Calculated properties

When the reaction AlH(CH3)2* → Al(CH3)2* + H* on Al/Cu-terminated η2-CuAl(001) (axes b < c < a) is calculated with rev-vdW-DF2, the Al–H distance in the transition state, breaking bond is 2.62 Å, the magnitude of the TS imaginary frequency with the slab atoms held fixed is 362 cm^-1, the Bader charge on the adsorbate in the transition state (net) is -0.20 e and the ΔZPE‡ (forward) is -0.08 eV.